[hybrid DFT (HSE06)] Cl₅CsLaLi in C2/c, #15: calculated least direct gap = 6.29 eV, calculated band gap with spin-orbit coupling = 6.19 eV
[DFT (r2SCAN)] O₈RuTlV₂ in C2/m, #12: calculated least direct gap = 0.93 eV, calculated band gap with spin-orbit coupling = 0.91 eV
[DFT (r2SCAN)] BrCl₂CuLi₂ in Cmc2₁, #36: calculated least direct gap = 2.83 eV
[hybrid DFT (HSE06)] AsFrO₄Sr in P2₁/m, #11: calculated least direct gap = 5.45 eV, calculated band gap with spin-orbit coupling = 5.45 eV, calculated least direct gap with spin-orbit coupling = 5.46 eV
[r²SCAN+U+rVV10] Br₂Cl₆MoTl₃ in P1̄, #2: calculated least direct gap = 1.20 eV, calculated band gap with spin-orbit coupling = 1.18 eV
[hybrid DFT (HSE06)] BiFeO3 in R-3: calculated least direct gap = 3.29 eV, calculated band gap with spin-orbit coupling = 3.10 eV
[hybrid DFT (HSE06)] CsI₆MgV in C2, #5: calculated least direct gap = 1.96 eV, calculated band gap with spin-orbit coupling = 1.60 eV
[hybrid DFT (HSE06)] Tl3Bi2ScTe6 in C2/m: calculated least direct gap = 1.34 eV, calculated band gap with spin-orbit coupling = 0.24 eV, calculated least direct gap with spin-orbit coupling = 0.59 eV
[hybrid DFT (HSE06)] O₁₂Ra₄ReScW in R3m, #160: calculated least direct gap = 3.31 eV, calculated band gap with spin-orbit coupling = 3.11 eV, calculated least direct gap with spin-orbit coupling = 3.25 eV
[DFT (r2SCAN)] CK₃MgO₇P in Pmmn, #59: calculated least direct gap = 5.45 eV
[hybrid DFT (HSE06)] C₈H₂₂I₆N₂Sn₂ in C2/c, #15: calculated least direct gap = 3.09 eV, calculated band gap with spin-orbit coupling = 2.83 eV, calculated least direct gap with spin-orbit coupling = 2.94 eV
[hybrid DFT (HSE06)] La₂Li₃NpSe₆ in C2/m, #12: calculated least direct gap = 2.01 eV
[hybrid DFT (HSE06)] Cl₄FeRbTl in P1̄, #2: calculated least direct gap = 3.66 eV, calculated band gap with spin-orbit coupling = 3.61 eV
[hybrid DFT (HSE06)] C₇H₆Cl₄N₂O₂ in Cc, #9: calculated least direct gap = 3.79 eV, calculated band gap with spin-orbit coupling = 3.79 eV
[hybrid DFT (HSE06)] potassium metagallate (KGaO₂) in Pbca, #61: calculated least direct gap = 4.98 eV, calculated band gap with spin-orbit coupling = 4.98 eV
[hybrid DFT (HSE06)] AgGeO₅Ta in C2/c, #15: calculated least direct gap = 4.06 eV, calculated band gap with spin-orbit coupling = 3.89 eV, calculated least direct gap with spin-orbit coupling = 3.98 eV